Computed values

r²SCAN predicts that the (010) facet of NbO4Ti (space group Pnc2) (9.3 Å thin film) has an ionization energy of 4.65 eV.

MACE-MPA-0 (machine-learned potential) gives C2SiZr (space group P6_3mc) a bulk modulus of 147 GPa.

GGA-PBEsol predicts that the (111) surface of W3Ni (space group Pm-3m) (11.2 Å film) has a mean distance to the nearest neighbour of 2.681 Å, a distance between the film's outermost nuclei of 8.805 Å and a shortest distance between two atoms of 2.663 Å.

PBE+D3(BJ) gives a 2D sheet of NbSSe (space group R3m) (3 ML) a cleavage energy of 0.59 J/m2.

r²SCAN0 gives a neutral O vacancy (site 1 of 6) in Pb3ZrTi2O9 (space group P4mm) (30-atom cell) (remark: doubtful) a calculated widest gap near the Fermi level of 2.531 eV.

DFT-LDA gives a neutral interstitial H atom (H_i) in C2MoTiW (space group R3m) (cell size N_atoms = 35) a density of states within about 0.4 eV of the Fermi level of 0.572 states/eV per atom.

DFT-LDA predicts that a neutral Zr monovacancy (V_Zr) (next to 2 S and 4 Se) in S3Se5Sn2Zr2 (space group P1) (24 atoms per supercell, pure elements as reference) (remark: doubtful: it includes the strain energy of another functional's geometry) has a defect formation energy of 7.03 eV.

optB88-vdW predicts that AgCu3O2 (space group R-3m) has a volume of 14.6 Å³/atom.

DFT-LDA predicts that FeB-type TiSi (space group Pnma) (remark: doubtful: it includes the strain energy of another functional's geometry) has an energy of formation of -0.84 eV/atom. When TiSi (Pnma) is measured, the formation enthalpy is -39.2 kcal/mol (orthorhombic).

GGA-PBE predicts that the (10-10) facet of Ge3Si (space group P6_3mc) (H-terminated 3.5 Å slab) has an electron affinity of 3.29 eV.

PET-MAD-S 1.6 (machine-learned potential) predicts that Ge3Pd2Pt4 (space group Amm2) has a lowest optical phonon at the zone centre (negative if imaginary) of 39.16 cm⁻¹.

r²SCAN gives GaIn11La2Li2 (space group Fmm2) an energy of formation of -0.36 eV/atom.

PBE+D3(BJ) gives a 2D sheet of PtSe4Sn (space group C2/m) (3 ML) a cleavage energy of 0.44 J/m2.

MACE-MPA-0 (machine-learned potential) gives AlBIn2O6 (space group R32) an elastic Debye temperature of 471.4 K.

PET-MAD-S 1.6 (machine-learned potential) predicts that AuBiTe4 (space group P2/m) has an energy of formation of -0.14 eV/atom.

r²SCAN gives the (010) surface of TaIrSi (space group Pnma) (5.7 Å film) a density of states within about 0.2 eV of the Fermi level of 0.562 states/eV per atom.

GGA-PBE predicts that the (110) facet of B2 CuSc (space group Pm-3m) (13.8 Å thin film) has a surface energy of 1.27 J/m2.

HSE06@PBE predicts that the (10-10) surface of 2H-SiC (space group P63mc) (5.3 Å film, hydrogen-capped) has an electron affinity of 1.21 eV.

GGA-PBE gives K2PdF4 (space group I4/mmm) a density of states within about 0.2 eV of the Fermi level of 0.224 states/eV per atom.

DFT-LDA gives the (010) facet of BaSe2 (space group C2/c) (4.8 Å thin film) an electron affinity of 4.19 eV.

PET-OMat-S+D3(BJ) (machine-learned potential) predicts that GeHf5N8 (space group R-3m) has an energy of formation of -1.43 eV/atom.

DFT-LDA predicts that a 2D sheet of Se6SnTiZr (remark: doubtful) has an ionization energy of 5.70 eV.

DFT-LDA predicts that O8ScTa2Y (space group P2) has a mean electron mass of 1.79 m_e.

HSE06@PBE predicts that the (11-20) surface of Ge2STe (space group R3m) (4.0 Å film) has a calculated band gap of 1.45 eV.

r²SCAN predicts that a neutral N monovacancy (V_N) (site 3 of 4) in CN4Nb4W (space group P3m1) (cell size N_atoms = 40) has a mean outward shift of the defect site's first shell of neighbours of 0.003 Å and a largest shift of a host atom of 0.055 Å.

GGA-PBE gives the (100) facet of Ge2SiSn (space group C2/m) (H-terminated 13.7 Å slab) a distance between the film's outermost nuclei other than H of 11.15 Å and a shortest distance between two atoms other than H of 2.417 Å.

DFT-LDA gives the (11-20) surface of In2PAs (space group R-3m) (7.8 Å film) a work function of 4.93 eV.

GGA-PBEsol predicts that the (110) facet of cubic Li3Sb (9.3 Å thin film) has an electron affinity of 2.93 eV. Experiment gives Li3Sb (hexagonal, P63/mmc) an electron affinity of 2.9 eV (n-type photocathode).

DFT-LDA predicts that a substitutional As impurity at the S site (As_S) (site 5 of 5) in S5SeSn3 (space group P3m1) (sublattice concentration 1/20) (remark: doubtful: it includes the strain energy of another functional's geometry) has a substitution energy of 2.00 eV.

GGA-PBE predicts that the (100) surface of LiSiNO (space group Pca21) (13.1 Å film) has an electron affinity of 2.37 eV.

DFT-LDA gives a sheet of Hf2Se3S an electron affinity of 5.31 eV.

PBE+D3(BJ) predicts that Hf4S10Zr (space group C2/m) (remark: doubtful) has a mean electron mass of 0.58 m_e.